- CdBeSeTe (P3m1), (11-20) surface, 6.2 Å film: PET-OMAD-S (machine-learned potential) specific surface energy 0.3 J/m2
- ZnTe (zinc telluride), (110)-oriented surface, slab thickness = 4.4 Å: DFT-PBE specific surface energy 0.2 J/m2 [measured: surface energy = 0.56 J/m² ((110) face, fracture energy, fracture experiments)]
- cubic Zr(001) slab (Fm-3m), slab thickness = 9.1 Å: DFT (LDA) (remark: doubtful: it includes the strain energy of another functional's geometry) specific surface energy 1.6 J/m2 [measured: Zr (α (hcp), P63/mmc): mean surface energy = 1.9 J/m²]
- GePb2 (I-4m2), (100) surface, 9.3 Å film: PW91 (remark: doubtful: it includes the strain energy of another functional's geometry) specific surface energy 0.1 J/m2
- orthorhombic ordered PdGe0.5Si0.5(010) slab (Pmc2_1), slab thickness = 18.8 Å: PET-OMAD-S (machine-learned potential) specific surface energy 1.6 J/m2
- hexagonal VMoN2 (vanadium molybdenum nitride) (P6_3/mmc), (10-10)-oriented surface, slab thickness = 4.8 Å: PET-OMat-S (machine-learned potential) specific surface energy 2.1 J/m2
- rhombohedral Y2O3 (yttrium oxide) (R-3c), (0001)-oriented surface, slab thickness = 10.1 Å: DFT-PBE specific surface energy 1.4 J/m2 [measured: Y2O3 (cubic, Ia-3): mean surface energy = 1.66 J/m² (surface enthalpy)]
- α-quartz SiO2(0001) slab (P3_121), slab thickness = 7.3 Å: DFT (r2SCAN) (remark: doubtful: it includes the strain energy of another functional's geometry) specific surface energy 2.6 J/m2 [measured: SiO2 (quartz, P3121): mean surface energy = 0.78 J/m² (powder)]
- B19 TiPt(100) slab (Pmma), slab thickness = 4.6 Å: DFT-PBE specific surface energy 1.7 J/m2
- trigonal Mg-Al compound MgAl2(11-20) slab (P-3m1), slab thickness = 5.9 Å: vdW-DF-C09 (remark: doubtful: it includes the strain energy of another functional's geometry) specific surface energy 1.0 J/m2
- B1 TaC(110) slab, slab thickness = 7.9 Å: DFT (LDA) (remark: doubtful: it includes the strain energy of another functional's geometry) specific surface energy 3.8 J/m2 [measured: TaC (phase not stated): mean surface energy = 1.29 J/m² (1373 K)]
- Pb2SeTe (Pmc21), (010) surface, 22.6 Å film: DFT-PBE (remark: doubtful: it includes the strain energy of another functional's geometry) specific surface energy 0.2 J/m2
- cubic VNiSi (vanadium nickel silicide) (F-43m), (110)-oriented surface, slab thickness = 3.8 Å: PET-OMat-S (machine-learned potential) specific surface energy 2.0 J/m2
- Be2YNbSi2 (P-3m1), (11-20) surface, 3.7 Å film: DFT-PBE specific surface energy 1.9 J/m2
- perovskite LaScO3(001) slab, slab thickness = 8.5 Å: DFT-PBEsol specific surface energy 1.2 J/m2
- tetragonal ordered Mg0.2Hg0.8S(100) slab (I-4m2), slab thickness = 6.2 Å: PBE+D3 (remark: doubtful: it includes the strain energy of another functional's geometry) specific surface energy 0.6 J/m2
- SnSiO4 (P21212), (010) surface, 7.4 Å film: DFT (r2SCAN) specific surface energy 1.2 J/m2
- hexagonal NaAuSe (sodium gold selenide) (P6_3/mmc), (11-20)-oriented surface, slab thickness = 6.6 Å: DFT-PBEsol specific surface energy 0.3 J/m2
- monoclinic ordered Cd0.6Hg0.2Zn0.2Te(010) slab (Cm), slab thickness = 9.1 Å: PBE+D3(BJ) (remark: doubtful: it includes the strain energy of another functional's geometry) specific surface energy 0.4 J/m2
- In4GaAlN6 (Cm), (010) surface, 15.3 Å film: MACE-MPA-0 (machine-learned potential) specific surface energy 1.4 J/m2
- trigonal ordered Sn1.5Ge0.5C(11-20) slab (P3m1), slab thickness = 5.6 Å: DFT (LDA) (remark: doubtful: it includes the strain energy of another functional's geometry) specific surface energy 0.8 J/m2
- L10 NiFe(110) slab, slab thickness = 8.7 Å: DFT-PBE (remark: doubtful: it includes the strain energy of another functional's geometry) specific surface energy 2.6 J/m2
- trigonal Y3Si2I(11-20) slab (P-3m1), slab thickness = 6.2 Å: DFT-PBE (remark: doubtful: it includes the strain energy of another functional's geometry) specific surface energy 1.2 J/m2
- orthorhombic HfVSi4 (hafnium vanadium silicide) (Amm2), (010)-oriented surface, slab thickness = 7.1 Å: DFT-PBE specific surface energy 1.6 J/m2